[r2SCAN] L12 SnPt3, silver on the tin site, 1/8 substitution: unit cell dimension a = 4.017 Å, doped-site bond distance d_avg, averaged over the 12 nearest neighbours = 2.847 Å, relative variation of the volume per atom = -0.591 %